Co2Pd3Fe [No. 25], uniaxially strained by -0.5% along [001]
functional: PBEsol
lattice constant a: 2.658 Å
lattice constant b: 3.604 Å
lattice constant c: 8.086 Å
density: 10.57 g/cm³
mean distance to the nearest neighbour: 2.538 Å
shortest distance from Co to its first shell of neighbours: 2.498 Å

Mn2IrO4 [No. 74], Imma-ordered, unlike-pair fraction 62%
functional: BLYP
remark: not the ground state; doubtful: it includes the strain energy of another functional's geometry
energy relative to the Cmmm order: 83.51 meV/atom

WV2S2Se4 [No. 156], ferromagnetic order
functional: SCAN+rVV10
largest spin moment on one atom: 1.112 μB

beta-PbO [Pbcm], +3.6% biaxial strain in the (100) plane, other dimensions held
functional: r2SCAN+rVV10
hole mass (harmonic mean over directions): 7.025 m_e
energy relative to the unstrained cell: 14.11 meV/atom
mean in-plane stress, positive in tension: 3.240 GPa

Rb2Ag2HfSe4 [No. 21]
functional: PBEsol
shear modulus (Hill average): 12.47 GPa
Young's modulus (Hill average): 32.00 GPa
Poisson's ratio (Hill average): 0.283
longitudinal speed of sound in a polycrystal: 2.707 km/s
transverse speed of sound in a polycrystal: 1.488 km/s

MoWSi4 [No. 129], under biaxial strain of +2% in the (001) plane
functional: SevenNet-l3i5 (machine-learned potential)
energy relative to the unstrained cell: 15.10 meV/atom
mean in-plane stress, positive in tension: 8.592 GPa

PtZn7 [No. 225], under biaxial strain of +1% in the (110) plane
functional: r2SCAN
remark: doubtful: the k-mesh, or the interpolation on it, may be too coarse
density: 9.560 g/cm³
mean distance to the nearest neighbour: 2.682 Å
shortest distance from Pt to its first shell of neighbours: 2.682 Å
strain normal to the (110) plane: -0.888 %

Pd2CuGa [P4/mmm], +1.6% biaxial strain in the (001) plane, other dimensions held
functional: PET-OMat-S (machine-learned potential)
remark: without LO-TO splitting
highest zone-center phonon frequency: 198 cm⁻¹

Zr4FeCu3 [No. 123]
functional: optB88-vdW
remark: doubtful: it includes the strain energy of another functional's geometry
formation energy: -0.15 eV per atom

Co2NiAl5 [No. 107], uniaxially strained by +2.4% along [100]
functional: r2SCAN
volume: 12.4 Å³ per atom

AgTlCoCl4 [No. 82], ++− spin pattern
functional: HSE06
net magnetic moment: 0.14 μB per atom

MgTi2C [No. 166]
functional: PBEsol+DMFT
largest lasting moment of a d shell in the paramagnet: 0.098 μB
largest instantaneous moment of a d shell: 1.588 μB
mass enhancement of the quasiparticles: 1.104